| crystal | space group | case | theory | remark | result |
|---|---|---|---|---|---|
| interstitial H near the interface of amorphous HfO2 on amorphous In2O3 | - | 0.6 Å into the amorphous In2O3 from interface 1, bonded to 1 O at charge +1, bonded to 2 Hf + 1 In at charge -1 | TASK | one site in one model; one charge is only metastable; its depth differs with its charge; the same calculation in HSE06 missed its lab check | ε(+1/0) − E_VBM, a-In₂O₃ 4.90 eV; ε(+1/-1) − E_VBM, a-In₂O₃ 2.78 eV |
| reaction Mo(CH2CHCH2)Cp(CO)2* → Mo(CH2CHCH2)Cp(CO)* + CO* on Mo(321) precovered with 6.6 CO per nm² | - | 1.67 nm² cell | r²SCAN+rVV10//rev-vdW-DF2 | the same calculation in rev-vdW-DF2 missed its lab check on clean surfaces' barriers; an adsorbate's ring lies on the surface, and has nearly left its metal; the saddle has no imaginary mode on a rigid slab; the saddle is mainly another motion than the bond's breaking | activation energy (Ea) relative to the adsorbed reactant state 0.11 eV |
| In-Ga-Zn oxide (amorphous, 5:1:6 metal atomic ratio) | - | O atom (of a hydroxyl; neighbours Zn at 1.99 Å (which has 5 O), Zn at 2.05 Å (4 O); H at 0.969 Å; 0.97 Å from the defect) at interstitial H (charge -1; as a hydroxyl; nearest metals Zn at 2.3 Å, Zn at 2.4 Å, Zn at 2.5 Å, In at 2.5 Å and Zn at 2.8 Å) | HSE06 ΔSCF on r²SCAN geometries | a learned potential made the glass; it may ionize in a larger cell; metals trap two of the electrons, and in HSE06 such forms are almost never as stable as charge +1; without the cell's charged background, about 0.2 eV higher per unit of positive charge | O 1s core-level shift (CLS) from the mean O binding energy in the pristine film 0.42 eV |
| fluorinated anatase TiO₂(101) at an F density of 10.3 per nm² | - | reaction Ti(Me2amd)* + F* + H(Me2amd)(g) → Ti(Me2amd)2* + HF(g) (Me2amd = N,N'-dimethylacetamidinate) at a top Ti atom (originally bonded to 4 O and 2 F), 1.16 nm² cell | RPBE//r²SCAN+rVV10 | not checked against measurements; a state may be metastable | energy change on ligand uptake 1.82 eV |
| monoclinic Ga₂O₃ | - | (v_Ga–Mg_Ga) defect complex, on the Ga site with 4 O neighbours at a mean 1.84 Å and the Ga site with 6 O neighbours at a mean 2.00 Å, net spin 2 μB at charge -2 and 1 μB at charge -3, in a metastable form at charge -3 | DD-r²SCAN | the pair isn't bound at some charges; its two charges lie on unlike sites; such barriers missed their lab check, and real ones can be far lower | classical thermal barrier for electron capture from the 1D configuration-coordinate model, starting charge state -2 0.09 eV; Marcus barrier for electron capture in charge state -2 0.09 eV |
| insertion channel of the gas-phase GeH₂ + SiF₄ reaction leading to GeH₂FSiF₃ | - | - | ωB97X-D3(BJ) | - | Hirshfeld (stockholder) charge of silicon in the product 0.51 e; Hirshfeld (stockholder) charge of germanium in the product 0.36 e |
| metal-ferroelectric-metal stack of (001)-oriented P4mm PbTiO₃ and Ir(001) electrodes at zero bias | - | 16 cation planes thick, ending in TiO2 below and PbO above, fcc Ir strained to fit the film, abrupt single-domain model, polarized toward the top interface, planes counted from the interface that the polarization points away from | r²SCAN+rVV10 | not checked against measurements | mean net Bader charge on the cations of cation layer 1 2.21 e; mean net Bader charge on the cations of cation layer 2 1.43 e; mean net Bader charge on the cations of cation layer 3 2.28 e; mean net Bader charge on the cations of cation layer 4 1.42 e; mean net Bader charge on the cations of cation layer 5 2.28 e; mean net Bader charge on the cations of cation layer 6 1.42 e |
| a-In-Ga-O (cation ratio In:Ga = 1:1) | - | O atom (bonded to 1 In and 2 Ga; 3.68 Å from the defect) at an O vacancy (charge 0; the missing O was bonded to 3 In and 1 Ga; nearest metals Ga at 1.6 Å, In at 2.1 Å, In at 2.3 Å, In at 2.6 Å and In at 3.2 Å) | r²SCAN | not checked against measurements; a learned potential made the glass; with the core hole its sign may differ | ΔEB(O 1s, initial state) with respect to the pristine-film O average -0.09 eV; O 1s binding energy shift without final-state effects, relative to the same atom in the absence of the defect -0.03 eV |
| MgO | Fm-3m | Hf on Mg's site, charge +1, spin 1/2, about D4h symmetry, nucleus: Hf with 6 O at 2.08 to 2.17 Å, part of the defect and with the most spin | HSE06 | hardly checked against measurements for such a metal; the orbital term is left out, and may be large; the isotropic part lacks core polarization | hafnium-177 hyperfine interaction tensor eigenvalue closest to zero -83.9 MHz; intermediate-magnitude principal value of the ¹⁷⁷Hf hyperfine tensor -83.9 MHz; ¹⁷⁷Hf A-tensor eigenvalue of largest magnitude -138 MHz |
| (V_O + N) complex near the interface of a HfO₂/SiO₂ stack on a Si(001) substrate | - | 0.1 Å into the amorphous SiO2 from interface 1, the upper (001) face of Si against SiO2 | HSE06 | one site in one model; not checked against measurements | passivation reaction energy referenced to molecular N₂ (EF at Si mid-gap, negative = exothermic) -0.32 eV; passivation reaction energy ΔEr (products minus reactants, NH₃ source, 3/2 H₂ by-product, EF at mid-gap of Si) 0.79 eV |
| Al3Y | P63/mmc | interstitial N next to a vacancy of Y, in a hole beside the vacant site | r²SCAN | not checked against measurements | formation energy relative to that of another arrangement of the same pair -0.25 eV; relative formation energy of N (most stable site = 0) under extreme Al-rich conditions, at which a native defect forms at no energy cost 0.23 eV; relative formation energy of N (most stable site = 0) under extreme Y-rich conditions, at which a native defect forms at no energy cost 3.77 eV; formation energy relative to the most stable N site, at the midpoint of the chemical potential range 2.00 eV |
| Nb₄N₃ (niobium nitride) | I4/mmm, no. 139 | Ni_Nb center, the lowest of the inequivalent sites | r²SCAN | - | Ni Bader charge 0.49 e; atomic magnetic moment of nickel 0.9 μB; V_rel -3.3 Å3; nearest Ni–N separation 2.01 Å |
| HfO2 | Pca21 | N on O's site next to N on O's site, charge +3, spin 1/2, on the O site with 3 Hf at a mean 2.10 Å and the O site with 4 Hf at a mean 2.18 Å, about C1 symmetry, nucleus: Hf with 6 O at 1.96 to 2.35 Å and 2 N at 2.21 to 2.70 Å, 2.7 Å from the atom with the most spin | DD-PBE0 on HSE06 geometries | the electron may be partly the host's own | Voronoi spin population of the atom 0.031 electrons |
| product-side complex on the gas-phase ligand-exchange pathway from RhCl(PF₃)₂ + SiH₂I₂ to RhI(PF₃)₂ + SiH₂ClI | - | singlet | ωB97X-D3(BJ) | - | entropy difference ΔS vs. free reactants (298 K, 1 bar) -189.0 J/(mol K); bond length d_Rh–Si of the additional bond between the two reacting species 2.27 Å; order of the additional rhodium-silicon bond between the two reacting species from Mayer analysis 0.89; bond length d_Rh–H of the additional bond between the two reacting species 1.61 Å; order of the additional rhodium-hydrogen bond between the two reacting species from Mayer analysis 0.65; Σq_Hirshfeld (atoms of reactant 1) 0.16 e |
| 2H-MoS₂ | P6₃/mmc, no. 194 | (O_S–N_S) defect complex, 2H polytype, at the measured lattice, charge -1, C3v symmetry, local vibrational mode: the 3rd highest of 3, shared by the defect's N and O | RPBE | - | wave number within the harmonic approximation 514 cm^-1 |
| a single Ti adatom on bare NiAl(110) | - | - | transition-state theory on r²SCAN+rVV10 | this method missed its lab check on barriers | hopping rate per path in the easiest direction at 25 °C 2.7e+06 s⁻¹; hopping rate per path in the easiest direction at 100 °C 5.5e+07 s⁻¹; hopping rate per path in the easiest direction at 250 °C 1.7e+09 s⁻¹; hopping rate per path in the easiest direction at 400 °C 1.1e+10 s⁻¹ |
| the gas-phase ion-pair formation e⁻ + Zr(SiMe3)(OMe)3 → Zr(SiMe3)(OMe)2⁺ (rearranged) + OCH3⁻ + e⁻ | - | - | B2GP-PLYP-D3(BJ)//ωB97X-D3(BJ) | not checked against measurements | minimum energy thermochemically required for the reaction at 0 K 9.03 eV |
| substitutional chlorine impurity (Cl_O) in amorphous In-Ga-Zn-O of composition In:Ga:Zn = 1:1:2 | - | at an O site originally bonded to Zn at 1.94 Å, Zn at 2.00 Å, In at 2.12 Å, Ga at 2.14 Å | r²SCAN | a learned potential made the glass; not checked against measurements; one site in one model; one of its charges may have a lower form; includes a lasting rearrangement of the glass | trap depth Ec − Et (1+/1−) -1.10 eV |
| rutile GeO2 (P42/mnm) with Zr on 2.08% of the Ge sites (7.5×10²⁰ cm⁻³) | - | periodic array of neutral dopants, at the undoped r2SCAN lattice | r²SCAN | not checked against measurements | mean Δa/a0 (free cell) 0.270 %; fractional change in the c lattice constant if the supercell were relaxed 0.318 %; relative change in lattice parameter perpendicular to c at zero stress 0.247 %; fractional lattice constant change divided by dopant number density 3.62 Å3; calculated bandgap shift caused solely by the dopants' lattice strain -0.115 eV |
| F-modified (100) Si (2×1 reconstruction, starting termination of 1 OH + 1 H per dimer, OH on one side of the row only, 0.8 F-for-OH substitutions per nm²) | - | recoil ejection of SiF from the surface, kick along the outward normal to the group SiF as a whole, which has 3 Si-Si bonds to the surface and whose Si lies 2.11 Å below the highest atom, 1.18 nm² cell at 0 K, one trajectory after a recoil of 8.701 eV | r²SCAN molecular dynamics | - | maximum restoring force on SiF 4.55 eV/Å; SiF height relative to its initial position at maximum force 1.20 Å; ejection angle from the surface normal as the SiF clears the surface 45 degrees; parallel kinetic energy E∥ of SiF on clearing the surface 0.57 eV; E_kin (rot. + vib.) of the outgoing SiF as it escapes the surface 0.04 eV; lattice kinetic energy as the departing SiF clears the slab 0.60 eV |
| bixbyite In₂O₃ | Ia-3, no. 206 | Co_In center, on the In site with 6 O neighbours at a mean 2.18 Å, net spin 4 μB at charge 0 and 3 μB at charge -1 | HSE06 | - | mass-weighted displacement ΔQ between charge states 0 and -1 1.54 amu^½ Å; max. atomic displacement, 0/-1 0.16 Å |
| a shorted capacitor of polar (Pca21) Hf0.5Zr0.5O2 (111) between Ir(111) electrodes | - | 6 cation planes thick, ordered alloy, fcc Ir strained to fit the film, abrupt single-domain model, polarization counted from cubic fluorite, with 1/2 O removed and 1/2 F added for each outermost cation at its top interface, at the top electrode | RPBE on r²SCAN+rVV10 geometries | the same calculation in r2SCAN+rVV10 missed its lab check; includes any change in the interface's bonding | n-type Schottky barrier for P away from the electrode relative to P toward it -0.23 eV |
| Al₂O₃(1-102) (α phase, clean surface) | - | etch step PF3(g) → F (on 1 Al) + PF2 (on 2 Al and 1 O) (PF3 breaking its P-F bond), 1.22 nm² cell | r²SCAN+rVV10 | not checked against measurements; the path starts from an adduct; the saddle covers only a later part of the step; the saddle covers only part of the step | energy barrier for the reverse reaction 0.21 eV |
| gas-phase dissociative ionization e⁻ + MgCp(CF3) → MgCp + CF3⁺ + 2 e⁻ | - | - | r²SCAN-D4//ωB97X-D3(BJ) | not checked against measurements | minimum energy thermochemically required for the reaction at 0 K 11.81 eV |